DFT-r2SCAN gives orthorhombic SbSnTi (space group Fddd) a mean Bader basin volume (Ti) of 12.0 Å³, a mean Bader basin volume (Sn) of 25.8 Å³ and a mean Bader basin volume (Sb) of 27.6 Å³.
DFT-r2SCAN predicts that BaLa2Rh9 (space group R-3m) has a mean Bader basin volume (Ba) of 21.2 Å³, a mean Bader basin volume (La) of 19.9 Å³ and a mean Bader basin volume (Rh) of 17.7 Å³.
r2SCAN+rVV10 predicts that monoclinic C$_{10}$H$_6$N$_{12}$O$_8$ (space group P2$_1$/c) has a mean Bader basin volume (C) of 7.3 Å³, a mean Bader basin volume (H) of 5.6 Å³, a mean Bader basin volume (O) of 14.3 Å³ and a mean Bader basin volume (N) of 12.7 Å³.
r2SCAN+rVV10 gives monoclinic Ag$_4$SbTe$_2$ (space group C2) a mean Bader basin volume (Ag) of 20.3 Å³, a mean Bader basin volume (Sb) of 27.0 Å³ and a mean Bader basin volume (Te) of 30.4 Å³.